We ran HSE06 ΔSCF on r²SCAN+rVV10 geometries on an N atom (bonded to 2 C and Ti, and to Ga of the surface; one of 2 alike) of intact adsorbed Ti(NMe2)4 on bare GaN(10$\bar{1}$0) surface (coverage 1.01 per nm²) (remark: not checked against measurements; partly dissociated, with a bond stretched by over 18%) and found that its ΔE$_B$(N 1s) relative to N bound to 2 C and Ti in TDMAT vapor is 0.69 eV.
When an N atom (in C8H19N2OW; bonded to C and W) of the adsorbed product of the step O-W(NtBu)2(NMe2)* + H2O → O-W(NtBu)2(OH)* + HNMe2 (earlier: W(NtBu)2(NMe2)2 binds at O-H and loses NMe2 as HNMe2) on hydroxylated m-HfO$_2$($\bar{1}$11) slab with 2.3 singly coordinated and 2.3 bridge-bonded OH groups per nm² of surface (coverage 0.76 per nm²) is calculated with r²SCAN ΔSCF on r²SCAN+rVV10 geometries (remark: not checked against measurements; the product may have lower forms), the core-level N 1s binding-energy shift (relative to N bonded to C and W in gaseous W(NtBu)2(NMe2)2) is 0.54 eV, the initial-state part of the N 1s shift (relative to N bonded to C and W in gaseous W(NtBu)2(NMe2)2) is 1.39 eV and the final-state (screening) part of the N 1s shift (relative to N bonded to C and W in gaseous W(NtBu)2(NMe2)2) is -0.85 eV.
We ran HSE06 ΔSCF on r²SCAN+rVV10 geometries on an N atom (in C8H24N4Ta; bonded to 2 C and Ta; accepting an H bond from O; one of 4 alike) of reacted Ta(NMe2)5 (split into C8H24N4Ta (on O) and C2H6N (on Si)) on dried a-SiO$_2$ with strained, exposed Si atoms and 1.4 free OH groups per nm² (coverage 0.69 per nm²) (remark: not checked against measurements; one small patch, and a learned potential made the glass; the surface is metastable, as it has a lower form; other products may be lower) and found that its N 1s binding energy shift with respect to N bonded to 2 C and Ta in gaseous pentakis(dimethylamido)tantalum, average of 5 such atoms is 0.60 eV.
When an N atom (bonded to 4 Ga at 1.88 to 2.10 Å; 2.5 Å from the defect's centre; 3.6 Å into the GaN from the interface at the Ga face (0001) of GaN) at a Ga vacancy (charge -3; 6.1 Å into the GaN from the interface at the Ga face (0001) of GaN) in a stack of Al$_2$O$_3$ film on the GaN(0001) substrate is calculated with r²SCAN ΔSCF on HSE06 geometries (remark: atoms' shifts narrowly missed their lab check; one small model of the interface; the glass has partly ordered; not converged with the cell's size), the N 1s XPS peak shift towards higher binding energy from the mean peak position inside defect-free GaN is -1.62 eV.
When an N atom (bonded to 2 C and As, and to Cu of the surface) of intact adsorbed As(NMe2)3 on adsorbate-free Cu (111) facet (coverage 1.14 per nm²) is calculated with PBEsol ΔSCF on r²SCAN+rVV10 geometries (remark: not checked against measurements), the core-level N 1s binding-energy shift (relative to N bonded to 2 C and As in gaseous As(NMe2)3, after adding the adsorbate-free surface's work function) is 0.20 eV.
We ran r²SCAN ΔSCF on a boron–germanium defect pair ($\mathrm{B_{Al}}$–$\mathrm{Ge_{Al}}$) in 2H-aluminum nitride (charge -1, atom: N with 1 B at 1.39 Å and 2 Al at 1.84 to 1.85 Å, 1.4 Å from the defect) (remark: such values missed their lab check) and found that its N 1s BE shift vs. pristine crystal is -1.63 eV, its initial-state component of the nitrogen 1s XPS chemical shift, referenced to the defect-free host is -1.46 eV and its final-state term of the N 1s CLS (referenced to the defect-free bulk) is -0.17 eV.
When an N atom (bonded to 2 C and Ti, and to Ga of the surface; one of 2 alike) of intact adsorbed Ti(NMe2)4 on bare GaAs(110) surface (coverage 0.74 per nm²) is calculated with PBEsol ΔSCF on r²SCAN+rVV10 geometries (remark: not checked against measurements), the ΔE$_B$(N 1s) relative to N bound to 2 C and Ti in TDMAT vapor is 0.74 eV.
We ran r²SCAN ΔSCF on r²SCAN+rVV10 geometries on an N atom (in C6H18N3Sn; bonded to 2 C and Sn, and to Si of the surface) of reacted Sn(NMe2)4 (split into C6H18N3Sn (on Ge and Si) and C2H6N (on Si)) on bare Si0.5Ge0.5(100), with buckled dimers (p(2×2)) (coverage 0.82 per nm²) (remark: not checked against measurements; one random arrangement of the alloy; other products may be lower) and found that its ΔE$_B$(N 1s) vs. gas-phase Sn[N(CH3)2]4 (N bonded to 2 C and Sn) is 0.90 eV, its initial-state contribution to the N 1s core-level shift relative to N bonded to 2 C and Sn in gas-phase Sn(NMe2)4 is 2.85 eV and its final-state (screening) part of the N 1s shift relative to N bonded to 2 C and Sn in gaseous Sn(NMe2)4 is -1.95 eV.
We ran PBEsol ΔSCF on r²SCAN+rVV10 geometries on an N atom (in C7H11NZr; bonded to 2 C and Zr, and to Ga of the surface) of the adsorbed product of the step O-H* + O-Zr(C5H5)(NMe2)2* → (O)2Zr(C5H5)(NMe2)* + HNMe2 (earlier: ZrCp(NMe2)3 binds at O-H and loses NMe2 as HNMe2) on amorphous InGaZnO4 with 6.9 OH per nm² (coverage 0.86 per nm²) (remark: not checked against measurements; one small patch, and a learned potential made the glass; the surface is metastable, as it has a lower form; the product may have lower forms) and found that its N 1s core-level shift (CLS) vs. gas-phase CpZr(NMe2)3 N bonded to 2 C and Zr, mean of 3 alike atoms is 1.07 eV.
When an N atom (in C11H24HfN3, which has no bond to the surface; bonded to 2 C and Hf; one of 2 alike) of reacted HfCp(NMe2)3 (turned into C11H24HfN3 (with H from the slab, with no bond to the surface)) on TiN(111) with a mixed O/OH termination (O:OH = 2:1) filling all sites of the next N layer (coverage 0.62 per nm²) is calculated with RPBE ΔSCF on r²SCAN+rVV10 geometries (remark: not checked against measurements; an idealized termination; other products may be lower; the hole is probably overscreened in this small cell; a charge-transfer final state, so the main line may lie higher), the core-level N 1s binding-energy shift (relative to N bonded to 2 C and Hf in gaseous HfCp(NMe2)3, a mean over 3 such atoms, after adding the adsorbate-free surface's work function) is 0.21 eV.
We ran PBEsol ΔSCF on HSE06 geometries on an N atom (bonded to 3 Si at 1.71 to 1.93 Å; 4.2 Å from the defect's centre; 4.1 Å into the amorphous Si4O5N2 from the other interface) at a Si dangling bond (backed by two N and one O) with added O (charge -1; 2.7 Å into the amorphous Si4O5N2 from the interface) in a stack of Si4O5N2 on Si(001) (remark: atoms' shifts narrowly missed their lab check; one small model of the interface) and found that its N 1s core-level shift relative to the same atom in the defect-free structure is -1.51 eV, its N 1s initial-state shift referenced to the same atom without the defect is -1.30 eV and its N 1s ΔBE, final-state part (with defect minus without, same atom) is -0.21 eV.
When an N atom (bonded to 4 Ga at 1.93 to 1.95 Å; 3.1 Å from the defect's centre; 1.4 Å into the GaN from the interface at the Ga face (0001) of GaN) at an N vacancy (charge +1; 3.9 Å into the GaN from the interface at the Ga face (0001) of GaN) in a stack of SiO2 on the polar faces of GaN is calculated with HSE06 ΔSCF (remark: atoms' shifts narrowly missed their lab check; one small model of the interface), the N 1s XPS peak shift towards higher binding energy from the mean peak position inside defect-free GaN is 0.29 eV.
We ran HSE06 ΔSCF on r²SCAN geometries on a hafnium–magnesium defect pair ($\mathrm{Hf_{Si}}$–$\mathrm{Mg_{Si}}$) in beta-silicon nitride (charge 0, atom: N with 1 Si at 1.65 Å, 1 Hf at 1.87 Å and 1 Mg at 1.92 Å, 1.9 Å from the defect) (remark: such values missed their lab check) and found that its N 1s XPS chemical shift vs. the equivalent site in the defect-free crystal is -2.09 eV and its N 1s core-level binding energy shift relative to the average over N sites in the perfect crystal is -1.99 eV.
We ran r²SCAN ΔSCF on HSE06 geometries on an N atom (bonded to 4 Ga at 1.92 to 2.00 Å; 2.0 Å from the defect's centre; 1.5 Å into the GaN from the interface at the Ga face (0001) of GaN) at a Ga dangling bond (backed by three N) (charge 0; spin moment 1 μB; 0.8 Å into the GaN from the interface at the Ga face (0001) of GaN) in a stack of Al$_2$SiO$_5$ film on the GaN(0001) substrate (remark: atoms' shifts narrowly missed their lab check; one small model of the interface; the mean of any spin-split line) and found that its N 1s core-level shift relative to the same atom in the defect-free structure is 0.00 eV.
When an N atom (bonded to 2 C and Ta; N-C 1.45 to 1.47 Å, N-Ta 2.06 Å) of intact adsorbed Ta(NMe2)5 on adsorbate-free Ir (111) facet (coverage 0.98 per nm²) is calculated with r²SCAN ΔSCF on r²SCAN+rVV10 geometries (remark: not checked against measurements; partly dissociated, with a bond stretched by over 18%), the core-level N 1s binding-energy shift (relative to N bonded to 2 C and Ta in gaseous Ta(NMe2)5, a mean over 5 such atoms, after adding the adsorbate-free surface's work function) is 0.39 eV, the initial-state part of the N 1s shift (relative to N bonded to 2 C and Ta in gaseous Ta(NMe2)5, a mean over 5 such atoms, after adding the adsorbate-free surface's work function) is 2.40 eV and the final-state (screening) part of the N 1s shift (relative to N bonded to 2 C and Ta in gaseous Ta(NMe2)5, a mean over 5 such atoms, after adding the adsorbate-free surface's work function) is -2.01 eV.
When an N atom (bonded to 2 Si at 1.74 to 1.75 Å and 1 Al at 1.90 Å; 0.0 Å from the defect's centre; 1.1 Å into the amorphous Si3N4 from the interface at the metal face (0001) of Al0.25Ga0.75N) at an N dangling bond (backed by two Si and one Al) (charge -1; 1.1 Å into the amorphous Si3N4 from the interface at the metal face (0001) of Al0.25Ga0.75N) in a stack of Si$_3$N$_4$/Al$_{0.25}$Ga$_{0.75}$N (polar faces) is calculated with r²SCAN ΔSCF on HSE06 geometries (remark: atoms' shifts narrowly missed their lab check; one small model of the interface), the N 1s core-level shift relative to the same atom in the defect-free structure is -2.63 eV.